Simulation summary

Within DFT-r2SCAN, B₅O₃N₃(101̄2) surface (P6̄2m, No. 189) is found to have a surface energy of 2.00 J/m2.
Bi₅Sb₃O₁₆ (P1̄, No. 2) was studied in DFT-HSE06, where its magnetic moment equals 0.00 μB/atom.